formula, symmetry, case, method, remark, result
NbW4MoC6, "P-6m2, No. 187", -3% equibiaxial strain in (0001), GGA-PBE, -, density of states within about 0.4 eV of the Fermi level 0.246 states/eV per atom
Sn4S4SeTe3, Pm, -, PBE+D3(BJ), -, density of states within about 0.4 eV of the Fermi level 0.311 states/eV per atom
Li6CoMnN4, "I222, No. 23", -1.5% equibiaxial strain in (001), GGA-PBEsol, doubtful, "density of states within about 0.4 eV of the Fermi level 0.389 states/eV per atom; energy relative to the unstrained cell 4.564 meV/atom; mean in-plane stress, positive in tension -5.345 GPa"
Hf3RuN2, Cc, -, GGA-PBE, -, density of states within about 0.4 eV of the Fermi level 0.531 states/eV per atom
Ta3NbTi2C6, "Pm, No. 6", +2.25% equibiaxial strain in (001), GGA-PBE, -, "density of states within about 0.4 eV of the Fermi level 0.333 states/eV per atom; energy relative to the unstrained cell 19.89 meV/atom; mean in-plane stress, positive in tension 12.58 GPa"
Pu2C3-type Lu2C3, "I-43d, No. 220", -, r²SCAN, -, density of states within about 0.4 eV of the Fermi level 0.294 states/eV per atom
ReMoO5, Cc, "+2% biaxial strain in the (100) plane, other dimensions held", GGA-PBE, -, "density of states within about 0.4 eV of the Fermi level 0.372 states/eV per atom; energy relative to the unstrained cell 8.820 meV/atom; mean in-plane stress, positive in tension 6.280 GPa"
Al2B2N3Sb, "P3m1, No. 156", -, PBE+D3, -, density of states within about 0.4 eV of the Fermi level 0.110 states/eV per atom
Ir2NbMoO8, "Pm, No. 6", -, GGA-PBEsol, "doubtful: the run may have ended in a false, metastable or unconverged electronic or spin state", density of states within about 0.4 eV of the Fermi level 0.602 states/eV per atom; largest spin moment on one atom 0.002 μB
CoNi3Si8, "C2/m, No. 12", -, PW91, -, density of states within about 0.4 eV of the Fermi level 0.214 states/eV per atom
TaSSe, "R3m, No. 160", -, DFT-LDA, -, density of states within about 0.4 eV of the Fermi level 0.475 states/eV per atom
B7N6P, "I-4m2, No. 119", -, DFT-LDA, -, density of states within about 0.4 eV of the Fermi level 0.026 states/eV per atom